Calculated properties

[DFT (PBE)] Ba2Pt (Pnnm, No. 58), (010) surface plane: E_surf = 0.48 J m⁻²
[DFT (r2SCAN)] KZnP (P63/mmc, No. 194): net magnetic moment μ = 0.00 μB/atom